{"formula": "H-passivated Si(001)-(2×1)", "case": "reaction H* + H* → H2(g) (recombinative desorption) with one atom from each of two neighbouring top atoms that aren't dimerised (SiH-H and GeH-H), 2.36 nm² supercell", "xc": "ωB97M-V//r2SCAN+rVV10", "remark": "not checked against measurements", "E_rxn to fully separated products [eV]": 0.17, "reaction energy to the adsorbed products, before desorption [eV]": 0.11, "desorption energy of the volatile product [eV]": 0.05}
{"formula": "dissociation of Ru(CO)2* into Ru(CO)* and CO* on the Ru(0001) surface precovered with CO at 7.9 nm⁻²", "case": "supercell area of 1.02 nm²", "xc": "r2SCAN+rVV10//rev-vdW-DF2", "remark": "this method puts whole depositions too far uphill; an adsorbed state may be short-lived", "reaction energy with each species adsorbed separately [eV]": 0.12}
{"formula": "W (110), bare", "case": "reaction Mo(C6H6)2 → Mo(C6H6)* + C6H6* at a full inhibitor layer of butanethiol (bound by BuSH → C4H9* + S* + ½ H2; 2.7 per nm²), surface cell area 1.48 nm²", "xc": "rev-vdW-DF2//r2SCAN+rVV10", "remark": "not checked against measurements; a spectator ligand has slipped on or left its metal; a structure isn't fully relaxed; the inhibitors move aside, over an unknown barrier", "adsorbed-product state energy with respect to the isolated reactants [eV]": -0.97}
{"formula": "bare TiN(100)", "case": "reaction [C4H9O3P]H* + MoO2Cl2 → [C4H9O3P]MoOCl2(OH)* at a full inhibitor layer of butylphosphonic acid (bound by BuPO3H2 → PC4H10O3* + ½ H2; 5.6 per nm²), 1.78 nm² cell", "xc": "r2SCAN+rVV10", "remark": "not checked against measurements", "adsorbed-product state energy with respect to the isolated reactants [eV]": 1.73}
{"formula": "Rh(CH3C(CH2)CH3)F5* → RhF5* + CH3C(CH2)CH3* on the Al/Rh-terminated RhAl(110) surface", "xc": "r2SCAN+rVV10//rev-vdW-DF2", "remark": "this method puts whole depositions too far uphill", "reaction energy with each species adsorbed separately [eV]": -1.06}
{"formula": "ligand-dissociation step Rh(cyclo[C(CH2)CHCHCHCH])* ⟶ Rh* + cyclo[C(CH2)CHCHCHCH]* at the Rh(111) surface", "xc": "optB88-vdW//rev-vdW-DF2", "remark": "this method puts whole depositions too far uphill", "reaction energy with each species adsorbed separately [eV]": -0.03}
{"formula": "the reaction CCHCHCCCH2CC* + O* → CCHCHCCCHCC* + OH* on Ir(211)", "xc": "optB88-vdW//rev-vdW-DF2", "remark": "not checked against measurements", "reaction energy with each species adsorbed separately [eV]": 0.41}
{"formula": "clean α-Al2O3(0001)", "case": "etch step (*F)2(*O)3AlF → the surface without it + AlF3(g) (AlF3 leaving; once the site has reacted with 3 HF), 1.37 nm² supercell", "xc": "RPBE//r2SCAN+rVV10", "remark": "not checked against measurements; it's only for a move to another site; other bonds change too", "reaction energy to the adsorbed products, before desorption [eV]": 1.11}
{"formula": "Co (0001), bare", "case": "reaction CoCp2 → Co(C5H5)* + C5H5* (CoCp2 = bis(cyclopentadienyl)cobalt) at a full inhibitor layer of bis(dimethylamino)dimethylsilane (bound by SiMe2(NMe2)2 → SiC6H17N2* + ½ H2; 0.7 per nm²), surface cell area 1.47 nm²", "xc": "r2SCAN+rVV10", "remark": "not checked against measurements; the inhibitors move aside, over an unknown barrier", "adsorbed-product state energy with respect to the isolated reactants [eV]": -2.48}
{"formula": "bond cleavage in Mo(NH3)Cl2* yielding Mo(NH2)Cl2* and H* on the Mo/N-terminated (001) facet of β-phase Mo2N", "xc": "RPBE//rev-vdW-DF2", "remark": "this method puts whole depositions too far uphill", "reaction energy with each species adsorbed separately [eV]": -0.12}
{"formula": "the reaction Mo(CH2CHCCH2)* → Mo* + CH2CHCCH2* on Mo(110)", "xc": "rev-vdW-DF2", "remark": "this method puts whole depositions too far uphill; a bond is so stretched that an adsorbate may be little more than its pieces", "reaction energy with each species adsorbed separately [eV]": -0.35}
{"formula": "SiI3CH3(ads) → CH3(ads) + SiI3(ads) on Mo3Si(110) with Si termination", "xc": "r2SCAN+rVV10//rev-vdW-DF2", "remark": "not checked against measurements", "reaction energy with each species adsorbed separately [eV]": -0.01}
{"formula": "amorphous HfO2", "case": "reaction Hf-O + H2 → Hf-H + H-O of one molecule with one Hf-O bond, lowest found in a search over such bonds", "xc": "PBE0-D3(BJ) on r2SCAN+rVV10 geometries", "remark": "the same calculation in r2SCAN+rVV10 missed its lab check on reaction energies; a learned potential made the glass; the search is unsure in glasses with a metal; the attacked bond doesn't fully break", "energy of the product minus that of the free molecule plus the empty glass [eV]": 0.01}
{"formula": "Cu (111), bare", "case": "reaction C2H3O2* → C2H3O* + O* at a full inhibitor layer of acetic acid (bound by AcOH → C2H3O2* + ½ H2; 6.7 per nm²), surface cell area 1.48 nm²", "xc": "optB88-vdW//r2SCAN+rVV10", "remark": "r2SCAN+rVV10 missed its lab check on layers' densities and losses; the products may lie far above their lowest places", "ΔE_rxn (adsorbed products) [eV]": 2.32}
{"formula": "amorphous MoO3 with an OH density of 4.1 nm⁻², as a model of native Mo oxide", "case": "reaction O-H* + Hf(OtBu)4 → O-Hf(OtBu)3* + tBuOH (Hf(OtBu)4 = tetrakis(tert-butoxo)hafnium), surface cell area 1.46 nm²", "xc": "r2SCAN+rVV10", "remark": "not checked against measurements; a structure isn't fully relaxed; one patch of a glass that a learned potential made", "reaction energy from the separated reactants to the separated products [eV]": -1.26}
{"formula": "reaction Ni(dmap)* → Ni(CH3N(CH3)CH2C(CH3)O)* + H* on Si-terminated NiSi2(111)", "case": "dmap: 1-dimethylamino-2-propoxide", "xc": "rev-vdW-DF2", "remark": "this method puts whole depositions too far uphill", "reaction energy with each species adsorbed separately [eV]": 0.64}
{"formula": "clean Ge(100)-p(2×2) with asymmetric dimers", "case": "etch step F2(g) → 2 F (each on 1 Ge) (F2 breaking its F-F bond), cell area 1.28 nm²", "xc": "HSE06-D3(BJ)//r2SCAN+rVV10", "remark": "not checked against measurements", "reaction energy from separated reactants to product [eV]": -7.34}
{"formula": "the reaction Co(Me-amd)2* → Co(Me-amd)* + Me-amd* on Si-terminated CoSi2(111)", "case": "Me-amd: N,N'-dimethylacetamidinate", "xc": "optB88-vdW//rev-vdW-DF2", "remark": "this method puts whole depositions too far uphill", "reaction energy with each species adsorbed separately [eV]": -1.01}
{"formula": "the reaction HfN* → Hf* + N* on Hf/N-terminated HfN(100)", "xc": "rev-vdW-DF2", "remark": "this method puts whole depositions too far uphill; the program warned about an electronic state", "reaction energy with each species adsorbed separately [eV]": 3.09}
{"formula": "splitting of adsorbed HCN into adsorbed CH and one nitrogen adatom on the silicon-terminated (210) face of HfSi (axis lengths b < c < a)", "xc": "RPBE//rev-vdW-DF2", "remark": "not checked against measurements", "reaction energy with each species adsorbed separately [eV]": -0.84}
{"formula": "reaction Al(C2H5)2(Cp)* → Al(C2H5)2* + (Cp)* on Al/Sc-terminated Al3Sc(111)", "xc": "optB88-vdW//rev-vdW-DF2", "remark": "this method puts whole depositions too far uphill", "reaction energy with each species adsorbed separately [eV]": -1.04}
{"formula": "decomposition of chemisorbed or physisorbed CH3C(CH)OH to surface-bound CH3C(CH)O and H on Al/Co-terminated CoAl(110)", "xc": "r2SCAN+rVV10//rev-vdW-DF2", "remark": "not checked against measurements; the slab's lower magnetic state isn't used", "reaction energy with each species adsorbed separately [eV]": -0.66}
{"formula": "non-crystalline SiO2 with 1 mol of OH per 6 mol of Si (simulation cell Si36O75H6)", "case": "reaction Si-OH + HF → Si-F + H2O of one molecule with one Si-OH bond, for cleavage of one 1.6 Å bond chosen for its low final-state energy, with attack on Si bound to 4 O and the leaving-group O joining 1 H and 1 Si at 118°", "xc": "rev-vdW-DF2 on r2SCAN+rVV10 geometries", "remark": "the same calculation in r2SCAN+rVV10 missed its lab check on reaction energies; the glass is a bond-switching model", "E(reacted glass) + E(gas-phase by-product) − E(pristine glass) − E(gas-phase reactant) [eV]": -0.34}
{"formula": "phosphosilicate glass with one P to eight Si (modelled as Si32P4O74)", "case": "reaction P=O + H2O → P(OH)-OH of one molecule with one P=O bond, at one 1.45 Å bond picked for a low transition state and for a low product, with the attacked P bonded to 4 O, and the double bond's O to 1 P", "xc": "rev-vdW-DF2 on r2SCAN+rVV10 geometries", "remark": "the same calculation in r2SCAN+rVV10 missed its lab check on reaction energies; the glass is a bond-switching model", "energy of the product minus that of the free molecule plus the empty glass [eV]": -0.08}
{"formula": "OH-terminated amorphous SiO2 (4.1 OH nm⁻²)", "case": "reaction O-H* + Ru(tmm)(CO)3 → O-Ru(CO)3(tmm·H)* (Ru(tmm)(CO)3 = tricarbonyl(trimethylenemethane)ruthenium) at a full inhibitor layer of acetic acid (bound by AcOH + OH* → C2H3O2* + H2O; 3.4 per nm²), surface cell area 1.45 nm²", "xc": "rev-vdW-DF2//r2SCAN+rVV10", "remark": "not checked against measurements; one patch of a glass that a learned potential made; the slab has a lower form", "adsorbed-product state energy with respect to the isolated reactants [eV]": 0.97}
{"formula": "dimerized (100) face of Si0.5Ge0.5 (2×1 reconstruction, every dimer atom singly H-terminated)", "case": "reaction aniline → NHPh* + H* (by N-H scission, opening one of the surface's Si-Ge bonds), surface cell area 1.22 nm²", "xc": "ωB97M-V//r2SCAN+rVV10", "remark": "not checked against measurements; one random arrangement of the alloy", "adsorbed-product state energy with respect to the isolated reactants [eV]": -0.63}
{"formula": "the reaction Ta(Cp)* → Ta* + (Cp)* on Si-terminated TaSi2(10-12)", "xc": "optB88-vdW//rev-vdW-DF2", "remark": "this method puts whole depositions too far uphill", "reaction energy with each species adsorbed separately [eV]": 2.50}
{"formula": "amorphous Si3N4, surface groups: 4.3 NH2/nm² + 4.3 NH/nm²", "case": "reaction N-H* + Si(nPr)(OMe)3 → N-Si(nPr)(OMe)2* + MeOH (Si(nPr)(OMe)3 = trimethoxy(propyl)silane), surface cell area 1.16 nm²", "xc": "ωB97M-V//r2SCAN+rVV10", "remark": "not checked against measurements; its edge-sharing tetrahedra may be unusually reactive; one patch of a glass that a learned potential made; the slab has a lower form", "adsorbed-product state energy with respect to the isolated reactants [eV]": -0.75, "reaction energy from the separated reactants to the separated products [eV]": -0.20, "ΔE_des (gaseous product) [eV]": 0.55}
{"formula": "elementary step *NO → *N + *O on the Si-terminated tetragonal WSi2(112) surface", "xc": "r2SCAN+rVV10//rev-vdW-DF2", "remark": "not checked against measurements; the surface itself rearranges", "reaction energy with each species adsorbed separately [eV]": -2.85}
{"formula": "the reaction SiF2I2* → SiFI2* + F* on Si-terminated NbSi2(10-12)", "xc": "rev-vdW-DF2", "remark": "not checked against measurements", "reaction energy with each species adsorbed separately [eV]": -0.83}
{"formula": "TiHF3_ads → TiF3_ads + H_ads on aluminum-terminated Al3Ti(110)", "xc": "optB88-vdW//rev-vdW-DF2", "remark": "this method puts whole depositions too far uphill", "reaction energy with each species adsorbed separately [eV]": 0.55}
{"formula": "otherwise H-covered 4H-SiC(000-1)", "case": "reaction PH2* → PH* + H* (decomposition of an adsorbed fragment; the group's H moves to a surface C atom that is two bonds from its site) at two neighbouring top atoms (C-PH2 and bare C), 0.98 nm² cell", "xc": "rev-vdW-DF2//r2SCAN+rVV10", "remark": "not checked against measurements", "net energy change on reaction, ΔE [eV]": -0.96}